First-principles data

| Crystal | Space group | Case | Theory | Theoretical band gap [eV] |
|---|---|---|---|---|
| Ba2TlPCl2 | P-6m2, no. 187 | (11-20) surface, 6.7 Å film | WC | 0.18 |
| Ir2Co | I4/mmm, no. 139 | (110) surface, 9.4 Å film | HSE06 hybrid DFT | 0.00 |